First-principles data

Compound & Symmetry & Case & Method & Remark & Result \\
\hline
the gas-phase reaction MoOF2 → MoOF + F & - & - & a collision-limit estimate on ωB97M(2)//PBE0-D3(BJ) with Lindemann falloff & not checked against measurements & decadic logarithm of the maximum rate coefficient in s⁻¹ at 300 °C in 100 Pa of N$_{2}$ -34.8 \\
amorphous indium gallium oxide with an atomic In:Ga ratio of 1:1 & - & O atom (bonded to 2 In and 1 Ga; 3.56 Å from the defect) at interstitial H (charge -1; as a hydroxyl; nearest metals In at 2.6 Å, In at 2.7 Å, Ga at 2.8 Å, In at 2.8 Å and In at 3.0 Å) & HSE06 on r2SCAN geometries & such values missed their lab check; a learned potential made the glass; the structure isn't a minimum in HSE06; metals trap two of the electrons, and in HSE06 such forms are almost never as stable as charge +1; includes a lasting rearrangement of the glass & ¹⁷O quadrupole coupling constant (C_Q) 5.04 MHz \\
α-cristobalite SiO$_{2}$(101) with 4.9 Q3 silanols (single Si-OH) per nm² & - & reaction O-SiH2I* + O3 → O-SiHI(OOOH)* (oxidant's insertion; following O-H* + SiH2I2 → O-SiH2I* + HI; the grafted Si is bonded to one O of the surface), in-plane supercell area 1.63 nm² & transition-state theory on rev-vdW-DF2//r2SCAN+rVV10 & not checked against measurements; its electronic state is in doubt; one determinant describes ozone poorly & log10 of the surface reaction rate constant in s⁻¹, starting from the adsorbed state, at 300 °C 10.4; log10 of the surface reaction rate constant in s⁻¹, starting from the adsorbed state, at 400 °C 10.8 \\
bare (110) face of tungsten & - & inhibitor layer of (dimethylamino)dimethyl(octyl)silane (bound by SiMe2(nOct)(NMe2) → SiC11H26N* + CH3*), in-plane cell area 1.48 nm² & rev-vdW-DF2//r2SCAN+rVV10 & r2SCAN+rVV10 missed its lab check on layers' densities and losses; this form may be reached only by further steps & coverage-dependent reaction energy per added molecule (0 to 0.7 molecules per nm²) -3.14 eV; coverage-dependent reaction energy per added molecule (0.7 to 1.3 molecules per nm²) -2.47 eV; coverage-dependent reaction energy per added molecule (1.3 to 2 molecules per nm²) -0.92 eV \\
bare (111) face of copper & - & reaction C4H10O3P* + H2 → BuPO3H2 + H* at a full inhibitor layer of butylphosphonic acid (bound by BuPO3H2 → PC4H10O3* + ½ H2; 5.4 per nm²), in-plane cell area 1.48 nm² & RPBE//r2SCAN+rVV10 & r2SCAN+rVV10 missed its lab check on layers' densities and losses; includes a rearrangement of the surface; other bonds change too; the saddle may be that of another motion; the top comes before the co-reactant splits & transition-state energy relative to the adsorbed state 1.45 eV \\
AgCl(100) & - & reaction Ag* + NH3(g) → Ag(NH3)* at a top Ag atom (originally bonded to 4 Cl), 1.81 nm² cell & rev-vdW-DF2//r2SCAN+rVV10 & not checked against measurements; the whole slab distorted, so it may not be the real surface & energy of reaction for ligand uptake -0.72 eV \\
Ti-alloyed polar Pca2₁ Hf$_{0.5}$Zr$_{0.5}$O$_{2}$ with Ti on 6.25% of cation sites & - & (111) film, 0% biaxial strain, one Hf$_{15}$Zr$_{15}$Ti$_{2}$O$_{64}$ SQS & r2SCAN+rVV10 & - & crystallographic density 8.074 g/cc; effective IR-active phonon frequency 298 cm-1 \\
bare Rh(111) & - & Al atom (in AlCl2; bonded to 2 Cl, and to 3 Rh of the surface) of reacted AlCl3 (split into AlCl2 (on Rh) and Cl (on Rh)), coverage 1.01 per nm² & RPBE ΔSCF on r2SCAN+rVV10 geometries & not checked against measurements; other products may be lower & ΔBE(Al 2p3/2) vs. Al bonded to 3 Cl in gas-phase AlCl$_{3}$, after adding the work function Φ of the adsorbate-free surface -4.21 eV \\
ruthenium aluminide & Pm$\bar{3}$m, No. 221 & off-center C on the Al site & DFT-PBEsol & not checked against measurements & ΔE$_{f}$ relative to the most stable C site (Ru-rich limit set by E$_{f}$ = 0 for a native defect) 0.98 eV; ΔE$_{f}$ relative to the most stable C site (Al-rich limit set by E$_{f}$ = 0 for a native defect) 2.12 eV; ΔE$_{f}$ relative to the most stable C site (midpoint chemical potentials) 1.55 eV \\
non-crystalline In–Ga–Zn oxide with [In]:[Ga]:[Zn] = 4:1:1 & - & In atom (bonded to 5 O and 1 H; to 6 O without the defect; 2.19 Å from the defect) at an O vacancy holding two H (charge +2; as one H on metal and a hydroxyl; the missing O was bonded to 3 In and 1 Ga; nearest metals In at 2.2 Å, In at 2.2 Å, In at 2.3 Å, Ga at 2.4 Å and In at 3.1 Å) & LAK on r2SCAN geometries & such values missed their lab check, which had only other elements; a learned potential made the glass; the sign means little, as η is near 1 & ¹¹⁵In NQCC (C_Q) -134 MHz \\
In$_{2}$O$_{3}$ in the amorphous phase & - & O atom (bonded to 4 In; 3.62 Å from the defect) at interstitial H (charge +1; as a hydroxyl; nearest metals In at 2.5 Å, In at 2.6 Å, In at 2.9 Å, In at 3.1 Å and In at 3.3 Å) & LAK on r2SCAN geometries & such values missed their lab check; a learned potential made the glass; the structure isn't a minimum in HSE06 & ¹⁷O quadrupole coupling constant (C_Q) -1.69 MHz \\
layered hexagonal (held flat) AlN with In on 25% of the cation sites, with the dopants filling adjacent basal planes in turn & - & stress-free, Al36In12N48 cell & r2SCAN+rVV10 & - & mean atomic charge of In from Bader analysis 1.69 e; mean atomic charge of Al from Bader analysis 2.50 e; mean atomic charge of N from Bader analysis -2.30 e \\